Simulation summary

At the v2-sregTM level, AuPt2Fe (space group P4/mmm) shows a calculated band gap Eg of 0.0 eV.
According to HISS+SOC, GaBaLiP2(001) (space group C2/m) (8.3 Å thick) has a calculated band gap Eg of 1.6 eV.
At the DFT-HSE06 level, Zn6AgCuMg (space group Cm) shows a calculated band gap Eg of 0.0 eV.
According to DFT-HSE06, Ba2SrCaTe4 (space group P2/m) has a calculated band gap Eg of 2.3 eV.
In experiments on bulk YVO4 (I41/amd), the band gap is 3.7 eV (phosphor host, Eu activated). At the DFT-HSE06 level, scheelite-type yttrium orthovanadate(101) (9.1 Å thick) shows a calculated band gap Eg of 4.8 eV.
According to DFT-PBEsol, the (100) surface of Ta3Mo (space group P4/nmm) (9.7 Å film) has a calculated band gap Eg of 0.0 eV.
At the HSEsol level, HfPtNiZn (space group I-4m2) shows a calculated band gap Eg of 0.0 eV.
At the HSE12s+SOC level, Al3Sc2La(110) (space group P4/mmm) (7.3 Å thick) shows a calculated band gap Eg of 0.0 eV.
According to DFT-HSE06, SnCu2Ca2 (space group C2/c) has a calculated band gap Eg of 0.0 eV.
According to r2SCAN+rVV10, Al10As8BiP (space group P-4) has a calculated band gap Eg of 1.4 eV.
At the r2SCAN+D4 level, Ca2BiAsO6 (space group Cmc21) shows a calculated band gap Eg of 3.7 eV.
According to DFT-HSE06, ordered BeSn0.5Ge0.5P2 (space group I-4) has a calculated band gap Eg of 1.7 eV.
At the DFT-HSE06 level, a (010)-cut slab of Zn2AuCa (~10 Å thick, indexed on the ordered crystal's axes, outermost Ca replaced by Mg) shows a calculated band gap Eg of 0.0 eV.
According to DFT (LDA), WV2 (space group P6_3/mmc) has a calculated band gap Eg of 0.0 eV.
When bulk TeO2 (α, P41212) is measured, the optical gap is 3.75 eV. According to HSEsol+SOC, tellurium dioxide(010) (space group Fdd2) (13.2 Å thick) has a calculated band gap Eg of 4.4 eV.
According to HISS+SOC, AlZnIr2(110) (space group Fm-3m) (10.6 Å thick) has a calculated band gap Eg of 0.0 eV.
According to DFT-HSE06, MoW4Ta2(010) (space group Cm) (4.5 Å thick) has a calculated band gap Eg of 0.0 eV.
According to HSE06+D3(BJ), a 2D sheet of VZr2Te6 (space group C2/m) (2L) has a calculated band gap Eg of 0.0 eV.
According to TASK, a 2D sheet of H3OBr (space group R3m) (1L nanosheet) (remark: doubtful: the result may have an error that comes from the set-up or the analysis) has a calculated band gap Eg of 7.4 eV.
At the DFT-PBEsol level, Ti6SiC2 (space group P-6) shows a calculated band gap Eg of 0.0 eV.
According to GAM, a sheet of PbSnSSe (space group Pm) (1 layer) has a calculated band gap Eg of 1.0 eV.
According to DFT-HSE06, PdYBC(100) (space group P4/nmm) (5.6 Å thick) has a calculated band gap Eg of 0.0 eV.
At the DFT-HSE06 level, InZnRbAs2 (space group C2/m) shows a calculated band gap Eg of 1.0 eV.
According to SG4, Cu2BeI4(101) (space group I-42m) (10.5 Å thick) has a calculated band gap Eg of 2.5 eV.